Calculated properties

| Crystal | Space group | System | Method | Remark | Result |
|---|---|---|---|---|---|
| RuTi | Pm-3m | Os migration by the vacancy mechanism, on Ru's site, paired with a vacancy of Ru, rich limits set by the pure elements or spontaneous vacancies, ignoring other compounds | r2SCAN meta-GGA | this method missed its lab check; diffusion in real samples may be far faster | Q with thermal equilibrium vacancies (Ru-rich limit) 8.08 eV; Q with thermal equilibrium vacancies (Ti-rich limit) 6.38 eV |
| RhSi | Pnma | Zr migration by the vacancy mechanism, on Rh's site, paired with a vacancy of Rh, axes b < a < c, rich limits set by the pure elements or spontaneous vacancies, ignoring other compounds | r2SCAN meta-GGA | this method missed its lab check; may not be converged with the cell's size; an upper bound; diffusion in real samples may be far faster | Q with thermal equilibrium vacancies (Rh-rich limit) 5.25 eV; Q with thermal equilibrium vacancies (Si-rich limit) 3.55 eV |
| Ti5Si3 | P6_3/mcm | indium diffusion by exchange with a vacancy, Ti sublattice, paired with V_Ti, rich limits at the elemental references or the onset of spontaneous vacancy formation, other compounds not considered | r2SCAN meta-GGA | this method missed its lab check; an upper bound; diffusion in real samples may be far faster | Q with thermal equilibrium vacancies (Ti-rich limit) 5.33 eV; Q with thermal equilibrium vacancies (Si-rich limit) 4.03 eV |
| MoP | P-6m2 | yttrium diffusion by exchange with a vacancy, Mo sublattice, paired with V_Mo, rich limits at the elemental references or the onset of spontaneous vacancy formation, other compounds not considered | r2SCAN meta-GGA | this method missed its lab check; a structure wasn't relaxed in its final electronic state; diffusion in real samples may be far faster | Q with thermal equilibrium vacancies (Mo-rich limit) 6.10 eV; Q with thermal equilibrium vacancies (P-rich limit) 4.69 eV |
| ZrSi2 | Cmcm | lanthanum diffusion by exchange with a vacancy, replacing Si, paired with a vacancy on the Si sublattice, axis lengths c < a < b, element-rich limits from the pure elements or spontaneous vacancy formation, ignoring other compounds | optB86b-vdW on r2SCAN geometries | the same calculation in r2SCAN missed its lab check; diffusion in real samples may be far faster | Q with thermal equilibrium vacancies (Zr-rich limit) -0.37 eV; Q with thermal equilibrium vacancies (Si-rich limit) 0.64 eV |
| IrO2 | P42/mnm | Sc migration by the vacancy mechanism, on Ir's site, paired with a vacancy of Ir, rich limits set by the pure elements or spontaneous vacancies, ignoring other compounds | optB86b-vdW on r2SCAN geometries | the same calculation in r2SCAN missed its lab check; diffusion in real samples may be far faster | Q with thermal equilibrium vacancies (Ir-rich limit) 7.53 eV; Q with thermal equilibrium vacancies (O-rich limit) 4.69 eV |
| RhAl | Pm-3m | iridium diffusion by exchange with a vacancy, Rh sublattice, paired with V_Rh, rich limits at the elemental references or the onset of spontaneous vacancy formation, other compounds not considered | PBEsol on r2SCAN geometries | the same calculation in r2SCAN missed its lab check; diffusion in real samples may be far faster | Q with thermal equilibrium vacancies (Rh-rich limit) 6.11 eV; Q with thermal equilibrium vacancies (Al-rich limit) 4.17 eV |
| IrSi | Pnma | Cu migration by the vacancy mechanism, on Ir's site, paired with a vacancy of Ir, axes b < a < c, rich limits set by the pure elements or spontaneous vacancies, ignoring other compounds | PBEsol on r2SCAN geometries | the same calculation in r2SCAN missed its lab check; an upper bound; diffusion in real samples may be far faster | Q with thermal equilibrium vacancies (Ir-rich limit) 4.90 eV; Q with thermal equilibrium vacancies (Si-rich limit) 3.44 eV |
| HfC | Fm-3m | chromium diffusion by exchange with a vacancy, Hf sublattice, paired with V_Hf, rich limits at the elemental references or the onset of spontaneous vacancy formation, other compounds not considered | optB86b-vdW on r2SCAN geometries | the same calculation in r2SCAN missed its lab check; a lower path may be missing; diffusion in real samples may be far faster | Q with thermal equilibrium vacancies (Hf-rich limit) 12.12 eV; Q with thermal equilibrium vacancies (C-rich limit) 10.70 eV |
| Re | P6_3/mmc | zinc diffusion by exchange with a vacancy, replacing rhenium, with a rhenium-site vacancy as its partner | RPBE on r2SCAN geometries | the same calculation in r2SCAN missed its lab check on differences between solutes | activation energy for diffusion including vacancy formation, thermal equilibrium vacancies 4.65 eV; E_a for diffusion at constant c_v 1.52 eV |
| Mo2C | Pbcn | Au migration by the vacancy mechanism, on Mo's site, paired with a vacancy of Mo, axes a < c < b, rich limits set by the pure elements or spontaneous vacancies, ignoring other compounds | RPBE on r2SCAN geometries | the same calculation in r2SCAN missed its lab check; diffusion in real samples may be far faster | Q with thermal equilibrium vacancies (Mo-rich limit) 4.79 eV; Q with thermal equilibrium vacancies (C-rich limit) 4.52 eV |
| MoC | P-6m2 | silver diffusion by exchange with a vacancy, C sublattice, paired with V_C, rich limits at the elemental references or the onset of spontaneous vacancy formation, other compounds not considered | r2SCAN meta-GGA | this method missed its lab check; an upper bound; diffusion in real samples may be far faster | Q with thermal equilibrium vacancies (Mo-rich limit) 3.88 eV; Q with thermal equilibrium vacancies (C-rich limit) 4.31 eV |
| TiB2 | P6/mmm | Ta migration by the vacancy mechanism, on Ti's site, paired with a vacancy of Ti, rich limits set by the pure elements or spontaneous vacancies, ignoring other compounds | RPBE on r2SCAN geometries | the same calculation in r2SCAN missed its lab check; may not be converged with the cell's size; diffusion in real samples may be far faster | Q with thermal equilibrium vacancies (Ti-rich limit) 11.99 eV; Q with thermal equilibrium vacancies (B-rich limit) 8.88 eV |
| WSi2 | I4/mmm | rhodium diffusion by exchange with a vacancy, Si sublattice, paired with V_Si, rich limits at the elemental references or the onset of spontaneous vacancy formation, other compounds not considered | r2SCAN meta-GGA | this method missed its lab check; may not be converged with the cell's size; an upper bound; diffusion in real samples may be far faster | Q with thermal equilibrium vacancies (W-rich limit) 2.16 eV; Q with thermal equilibrium vacancies (Si-rich limit) 2.63 eV |
| Zr | P6_3/mmc | germanium diffusion by exchange with a vacancy, replacing zirconium, with a zirconium-site vacancy as its partner | r2SCAN meta-GGA | this method missed its lab check on differences between solutes | activation energy for diffusion including vacancy formation, thermal equilibrium vacancies 3.17 eV; E_a for diffusion at constant c_v 0.87 eV |
| Ti3SiC2 | P63/mmc | Rh migration by the vacancy mechanism, on Si's site, paired with a vacancy of Si | r2SCAN meta-GGA | this method missed its lab check; a lower path may be missing; diffusion in real samples may be far faster | diffusion activation energy at the equilibrium vacancy concentration, bulk Si reference 2.82 eV |
| NbN | P-6m2 | platinum diffusion by exchange with a vacancy, Nb sublattice, paired with V_Nb, rich limits at the elemental references or the onset of spontaneous vacancy formation, other compounds not considered | optB86b-vdW on r2SCAN geometries | the same calculation in r2SCAN missed its lab check; diffusion in real samples may be far faster | Q with thermal equilibrium vacancies (Nb-rich limit) 5.92 eV; Q with thermal equilibrium vacancies (N-rich limit) 3.25 eV |
| ScAl | Pm-3m | calcium diffusion by exchange with a vacancy, Sc sublattice, paired with V_Sc, rich limits at the elemental references or the onset of spontaneous vacancy formation, other compounds not considered | PBEsol on r2SCAN geometries | the same calculation in r2SCAN missed its lab check; the whole cell distorts, so it may depend on the cell's size; an upper bound; diffusion in real samples may be far faster | Q with thermal equilibrium vacancies (Sc-rich limit) 2.97 eV; Q with thermal equilibrium vacancies (Al-rich limit) 2.03 eV |
| PtAl2 | Fm-3m | manganese diffusion by exchange with a vacancy, Al sublattice, paired with V_Al, rich limits at the elemental references or the onset of spontaneous vacancy formation, other compounds not considered | RPBE on r2SCAN geometries | the same calculation in r2SCAN missed its lab check; diffusion in real samples may be far faster | Q with thermal equilibrium vacancies (Pt-rich limit) 1.69 eV; Q with thermal equilibrium vacancies (Al-rich limit) 3.01 eV |
| Ti2AlN | P6_3/mmc | magnesium diffusion by exchange with a vacancy, replacing aluminum, with an aluminum-site vacancy as its partner | optB86b-vdW on r2SCAN geometries | the same calculation in r2SCAN missed its lab check; diffusion in real samples may be far faster | diffusion activation energy at the equilibrium vacancy concentration, bulk Al reference 3.92 eV |
| W | Pm-3n | iridium diffusion by exchange with a vacancy, replacing tungsten, with a tungsten-site vacancy as its partner | r2SCAN meta-GGA | this method missed its lab check on differences between solutes | activation energy for diffusion including vacancy formation, thermal equilibrium vacancies 7.01 eV; E_a for diffusion at constant c_v 3.25 eV |
| NbSi2 | P6222 | Sb migration by the vacancy mechanism, on Si's site, paired with a vacancy of Si, rich limits set by the pure elements or spontaneous vacancies, ignoring other compounds | PBEsol on r2SCAN geometries | the same calculation in r2SCAN missed its lab check; diffusion in real samples may be far faster | Q with thermal equilibrium vacancies (Nb-rich limit) 2.34 eV; Q with thermal equilibrium vacancies (Si-rich limit) 3.33 eV |
| RuSi | Pm-3m | Ti migration by the vacancy mechanism, on Ru's site, paired with a vacancy of Ru, rich limits set by the pure elements or spontaneous vacancies, ignoring other compounds | r2SCAN meta-GGA | this method missed its lab check; an upper bound; sensitive to the numerical settings; diffusion in real samples may be far faster | Q with thermal equilibrium vacancies (Ru-rich limit) 4.59 eV; Q with thermal equilibrium vacancies (Si-rich limit) 4.32 eV |
| Hf | P6_3/mmc | lithium diffusion by exchange with a vacancy, replacing hafnium, with a hafnium-site vacancy as its partner | optB86b-vdW on r2SCAN geometries | the same calculation in r2SCAN missed its lab check on differences between solutes | activation energy for diffusion including vacancy formation, thermal equilibrium vacancies 3.15 eV; E_a for diffusion at constant c_v 0.83 eV |